compound & symmetry & theory & near-Fermi-level density of states (DOS, window half-width ≈ 0.2 eV) [states/eV per atom] \\
\hline
Ir7Ge & Fm-3m & HSE06 & 0.667 \\